Computed values

| compound | symmetry | system | method | remark | result | measured |
|---|---|---|---|---|---|---|
| Co1 Sb1 Zn1 | No. 216 | Sb_i^× defect, 24-atom supercell, referenced to the pure elements | MS-PBEl | doubtful: it includes the strain energy of another functional's geometry | E_f 1.3 eV | - |
| Nb1 S2 | No. 160 | - | HSE06+D3(BJ) | - | computed E_g 0.0 eV | Nb1 S2 (phase not stated): band gap 0 eV (a metal, no gap) |
| Al6 As3 P2 Sb1 | No. 6 | S_P defect (site 2 of 2), 1 of 8 replaced | DFT (r2SCAN) | - | lattice parameter along the a axis 5.644 Å; b 4.035 Å; lattice parameter c 12.10 Å; mean distance between the dopant and its 4 nearest neighbours 2.467 Å; per-atom volume change ΔV/V_0 -0.305 % | - |
| C3 Mo1 Ti2 W1 | No. 1 | Ta_Mo defect, 1 of 4 replaced | PET-OMAD-S (machine-learned potential) | - | ΔE_sub -0.7 eV | - |